Simulation summary

| compound | space group | system | method | result | measured |
|---|---|---|---|---|---|
| intermetallic Ta₂NbWCu₂ | Cmmm | - | r2SCAN+SOC | near-Fermi-level density of states (DOS, window half-width ≈ 0.2 eV) 0.581 states/eV per atom | - |
| BaSrPdSi | R3m | - | PBEsol | lowest Γ-point phonon frequency excluding acoustic modes (imaginary reported as negative) 65.52 cm^-1; ρ_ph(300 K) in the ab plane 44.64 μΩ-cm; e-ph resistivity at 300 K (I ∥ c) 521.3 μΩ-cm; electron-phonon mass enhancement parameter λ 0.324; mean free path of electrons at 300 K 7.107 nm | - |
| HgZn₃SeTe₃ | Pmm2 | - | r2SCAN+D3(BJ)-ATM | average electron effective mass 0.09 m₀ | - |
| SiC | Cmmm | 8 GPa | LDA | calculated bandgap energy 0.0 eV | SiC (phase not stated) at ambient pressure: band gap = 2.3 eV (298 K, one of two polymorphs) |